Within transition-state theory on r2SCAN+rVV10, the reaction O-H* + Ru(EtCp)2 → O-Ru(EtCp)* + EtCpH (Ru(EtCp)2 = bis(ethylcyclopentadienyl)ruthenium) at a full inhibitor layer of benzotriazole (bound by benzotriazole + OH* → C6H4N3* + H2O; 2.1 per nm²), less one molecule per cell, on OH-terminated amorphous SiO2 (4.1 OH nm⁻²) (1.45 nm² slab cell, gas phase at 10 Pa) (remark: not checked against measurements; one patch of a glass that a learned potential made; the reference layer relaxed to a lower form; the slab has a lower form; with estimated vibrations) is found to have a log10 of the rate constant of desorption of the gaseous product in s⁻¹ (250 °C) of 2.1 and a log10 of the forward rate per site in s⁻¹, ignoring the reverse reaction (250 °C) of -8.8.